Relaxed structures from a DFT study of a free-standing 0.47 nm thick (112) film of Al3Hf (I4/mmm); D022 structure, 2 atomic layers

They can include metastable forms, forms that only their symmetry keeps from distorting, and reference structures, such as a clean host or a free molecule. Many lattices were held, and may come from another functional.

A film (6 Al and 2 Hf atoms), relaxed in PBEsol:
8
Lattice="5.2207 0 0 0 5.5423 0 0 0 17.3" pbc="T T F"
Al 3.343 0 7.334
Al 1.167 1.476 7.39
Al 1.167 4.066 7.39
Hf 3.84 2.771 7.889
Hf 5.131 0 9.411
Al 2.583 1.295 9.91
Al 2.583 4.247 9.91
Al 0.407 2.771 9.966

A film (6 Al and 2 Hf atoms), relaxed in r2SCAN:
8
Lattice="5.2207 0 0 0 5.5423 0 0 0 17.3" pbc="T T F"
Al 3.319 0 7.343
Al 1.173 1.483 7.391
Al 1.173 4.06 7.391
Hf 3.846 2.771 7.885
Hf 5.124 0 9.415
Al 2.577 1.288 9.909
Al 2.577 4.254 9.909
Al 0.431 2.771 9.957
